Calculated properties

- MgNiRuSn [F4̄3m]: r²SCAN absorptive part of the interband relative permittivity at 0.5 eV 49, absorptive part of the interband relative permittivity at 0.75 eV 32, absorptive part of the interband relative permittivity at 1 eV 26, absorptive part of the interband relative permittivity at 1.25 eV 22, absorptive part of the interband relative permittivity at 1.5 eV 18, absorptive part of the interband relative permittivity at 2 eV 13
- Tl2CdSnO6 [R3]: r²SCAN shifted to the HSE06 gap real part of the refractive index at 589 nm with the electric field perpendicular to c 2.59, refractive index for 589 nm light polarised parallel to the c-axis 2.52
- Fe₅Rh₆Cu [Cmmm]: r²SCAN density of electronic states at εF 0.18 per eV per atom
- CaCu₂Si₂ [P4/nmm]: r²SCAN bare intraband plasma frequency ħω_p 6.08 eV, lowest bare plasma energy over all polarisations 5.57 eV, energy of the lowest-lying plasmon 15.43 eV, −ε1/ε2 at 633 nm 0.41, opaque-surface solar absorptance α_sol 37 %, visible light transmittance of a 10 nm film 38 %